## amorphous InGaZnO_x (In/Ga/Zn molar ratio 2/3/1), O atom (neighbours Ga at 1.81 Å (which has 4 O), Ga at 1.86 Å (4 O), In at 2.12 Å (6 O); 2.06 Å from the defect) at an O vacancy (charge +2; the missing O was bonded to 1 In and 2 Ga; nearest metals Ga at 2.3 Å, Ga at 2.4 Å, In at 2.6 Å, Zn at 2.8 Å and Ga at 3.1 Å)
HSE06 ΔSCF on r2SCAN geometries results
remark: not checked against measurements; a learned potential made the glass; includes a lasting rearrangement of the glass; without the cell's charged background, about 0.2 eV higher per unit of positive charge
O 1s BE shift vs. mean O BE of the defect-free film: 0.60 eV

## La₂O₃(0001) (hexagonal, hydroxylated, 10.0 OH/nm²), O atom (in CHO2; bonded to C, and to La of the surface; accepting 3 H bonds from O) of reacted HCOOH (split into CHO2 (on La) and H (on O)), areal coverage of 0.83 per square nanometer
r2SCAN ΔSCF on r2SCAN+rVV10 geometries results
remark: not checked against measurements; one of several forms of this termination; the surface is metastable, as it has a lower form; other products may be lower; a little less sure, as it converged slowly
O 1s XPS chemical shift referenced to the O atom bonded to C in the free HCOOH molecule: -3.71 eV
final-state contribution to the O 1s core-level shift relative to O bonded to C in gas-phase HCOOH: -1.98 eV

## amorphous InGaZnO_x (In/Ga/Zn molar ratio 1/3/2), O atom (neighbours Ga at 1.82 Å (which has 4 O), Ga at 1.89 Å (5 O), Zn at 1.97 Å (5 O)), defect-free, melt-quenched sample 6
r2SCAN ΔSCF results
remark: not checked against measurements; a learned potential made the glass
O 1s BE shift vs. mean O BE of the defect-free film: 0.00 eV

## GaN(101̄0) fully covered with Ga-NH₂ and N-H groups (one NH₂ per top Ga, one H per top N), O atom (bonded to N of the surface) of reacted O3 (split into H2NO (with NH2 from the slab, with no bond to the surface) and O2 (on Ga)), areal coverage of 1.01 per square nanometer
HSE06 ΔSCF on r2SCAN+rVV10 geometries results
remark: not checked against measurements; other products may be lower; less sure, as electrons probably drifted into a level that the hole pulls down
chemical shift ΔEb of the oxygen 1s binding energy relative to oxygen bonded to oxygen in O₃ vapour: -4.52 eV

## hydroxylated (1̄11) face of monoclinic-phase HfO₂ bearing 2.3 terminal and 2.3 bridging OH groups per square nanometer, O atom (in MoO2; bonded to Mo) of the adsorbed product of the step O-H* + O-MoO2Cl* → (O)2MoO2* + HCl (earlier: MoO2Cl2 binds at O-H and loses Cl as HCl), areal coverage of 0.76 per square nanometer
r2SCAN ΔSCF on r2SCAN+rVV10 geometries results
remark: not checked against measurements; the product may have lower forms
O 1s XPS chemical shift referenced to the O atom bonded to Mo in the free MoO₂Cl₂ molecule: -3.09 eV
ΔBE_initial(O 1s) vs. O bonded to Mo in MoO₂Cl₂(g): -1.76 eV
final-state contribution to the O 1s core-level shift relative to O bonded to Mo in gas-phase MoO₂Cl₂: -1.33 eV

## SiO₂ on (001) silicon, O atom (bonded to 2 Si at 1.64 Å with an angle of 154°; 3.8 Å from the defect's centre; 0.3 Å into the Si from the interface) at a Si dangling bond (backed by three Si, a model of the Pb1 centre) with added S (charge -1; at the interface) in a stack
HSE06 ΔSCF results
remark: atoms' shifts narrowly missed their lab check; one small model of the interface
defect-induced shift in the O 1s binding energy of the same atom: -0.54 eV

## bare Ge(100), with buckled dimers (p(2×2)), O atom (bonded to C; O-C 1.14 Å; one of 5 alike) of intact adsorbed dicobalt hexacarbonyl tert-butylacetylene, coverage 0.78 per nm²
PBEsol ΔSCF on r2SCAN+rVV10 geometries results
remark: not checked against measurements; partly dissociated, with a bond stretched by over 18%; less sure, as electrons probably drifted into a level that the hole pulls down
core-level O 1s binding-energy shift (relative to O bonded to C in gaseous CCTBA): -1.34 eV

## amorphous InGaZnO_x (In/Ga/Zn molar ratio 1/4/1), O atom (neighbours Ga at 1.82 Å (which has 3 O), Ga at 1.86 Å (5 O), Zn at 2.02 Å (5 O); 2.86 Å from the defect) at interstitial H (charge -1; as H on metal; nearest metals Ga at 1.6 Å, Zn at 1.8 Å, Ga at 2.8 Å, Ga at 2.9 Å and In at 3.1 Å)
r2SCAN ΔSCF results
remark: not checked against measurements; a learned potential made the glass; usually not the lowest form at this charge; includes a lasting rearrangement of the glass; without the cell's charged background, about 0.2 eV higher per unit of positive charge
O 1s BE shift vs. mean O BE of the defect-free film: -0.57 eV

## alpha-aluminum oxide, Ge–Hf complex (Ge_Al–Hf_Al), charge 0, atom: O with 2 Al at 1.78 to 1.79 Å and 1 Hf at 2.04 Å, 2.0 Å from the defect
PBEsol ΔSCF on r2SCAN geometries results
remark: such values missed their lab check
O 1s core-level shift relative to the perfect crystal: -0.91 eV

## amorphous-phase Ga₂O₃, O atom (neighbours Ga at 1.88 Å (which has 5 O), Ga at 1.89 Å (4 O), Ga at 1.95 Å (4 O); 2.91 Å from the defect) at an O vacancy (charge 0; the missing O was bonded to 3 Ga; nearest metals Ga at 2.1 Å, Ga at 2.1 Å, Ga at 2.3 Å, Ga at 3.0 Å and Ga at 3.2 Å)
r2SCAN ΔSCF results
remark: not checked against measurements; a learned potential made the glass
O 1s BE shift vs. mean O BE of the defect-free film: 0.52 eV

## monoclinic zirconium dioxide (P2₁/c), Cr-on-Zr substitution (Cr_Zr), charge +2, atom: O with 1 Cr at 1.67 Å and 2 Zr at 2.40 to 2.47 Å, 1.7 Å from the defect
HSE06 ΔSCF on r2SCAN geometries results
remark: such values missed their lab check; metastable, as the same atoms form a lower defect; the ground state's spin is unsure
O 1s binding energy shift with respect to the corresponding site in the pristine bulk: 1.82 eV
O 1s core-level shift with respect to the site-averaged pristine bulk value: 1.57 eV

## clean β-Si₃N₄(0001) surface, O atom (in C12H9Co2O6; bonded to C, and to Si of the surface; O-C 1.23 Å, O-surface Si 1.74 Å) of reacted dicobalt hexacarbonyl tert-butylacetylene (split into C12H9Co2O6 (on N and Si) and H (on N)), areal coverage of 0.67 per square nanometer
r2SCAN ΔSCF on r2SCAN+rVV10 geometries results
remark: not checked against measurements; the surface is metastable, as it has a lower form; other products may be lower
core-level O 1s binding-energy shift (relative to O bonded to C in gaseous CCTBA): -0.37 eV
initial-state part of the O 1s shift (relative to O bonded to C in gaseous CCTBA): 0.88 eV
final-state (screening) part of the O 1s shift (relative to O bonded to C in gaseous CCTBA): -1.25 eV

## amorphous Al2O3 on amorphous InGaZn4O7, O atom (bonded to 1 Ga at 1.82 Å, 1 Zn at 1.87 Å and 1 In at 2.11 Å; 3.9 Å from the defect's centre; 4.3 Å into the amorphous InGaZn4O7 from the interface) at C on O's site with added H (charge -1; 1.6 Å into the amorphous InGaZn4O7 from the interface) in a stack
PBEsol ΔSCF on HSE06 geometries results
remark: atoms' shifts narrowly missed their lab check; one small model of the interface
defect-induced shift in the O 1s binding energy of the same atom: -0.23 eV
contribution of initial-state effects to the oxygen 1s XPS shift compared with the same atom without the defect: -0.23 eV
O 1s ΔBE, final-state part (with defect minus without, same atom): 0.00 eV

## monoclinic HfO₂(001) slab supported on non-crystalline SiO₂, O atom (bonded to 2 Si at 1.61 Å with an angle of 158°; 2.6 Å from the defect's centre; 2.7 Å into the amorphous SiO2 from the interface) at interstitial H (charge -1; 3.1 Å into the amorphous SiO2 from the interface) in a stack
r2SCAN ΔSCF on HSE06 geometries results
remark: atoms' shifts narrowly missed their lab check; one small model of the interface
defect-induced shift in the O 1s binding energy of the same atom: -0.24 eV

## Al₂O₃-on-GaN heterostructure with (0001) substrate orientation, added O atom (bonded to 3 Ga at 1.91 Å; 1.2 Å into the GaN from the interface at the N face (000-1) of GaN) at an N dangling bond (backed by three Ga) with O in place of the N (charge 0; 1.2 Å into the GaN from the interface at the N face (000-1) of GaN) in a stack
PBEsol ΔSCF on HSE06 geometries results
remark: atoms' shifts narrowly missed their lab check; one small model of the interface; the glass has partly ordered; includes this model's interface dipole
ΔBE(O 1s) vs. the interior mean of defect-free amorphous Al₂O₃: -0.29 eV
initial-state contribution to the O 1s core-level shift relative to the mean line position inside defect-free amorphous Al₂O₃: 0.86 eV
final-state term in ΔEB(O 1s), taking the interior mean of the defect-free amorphous Al₂O₃ as zero: -1.15 eV

## amorphous Ga-Zn-O with Ga:Zn = 2:1, O atom (of a hydroxyl; neighbours Ga at 1.88 Å (which has 4 O), Zn at 2.02 Å (4 O); H at 0.980 Å; 0.98 Å from the defect) at interstitial H (charge +1; as a hydroxyl; nearest metals Ga at 2.4 Å, Zn at 2.4 Å, Ga at 2.6 Å, Ga at 3.1 Å and Ga at 3.3 Å)
LAK ΔSCF on r2SCAN geometries results
remark: a learned potential made the glass; without the cell's charged background, about 0.2 eV higher per unit of positive charge
O 1s BE shift vs. mean O BE of the defect-free film: 1.68 eV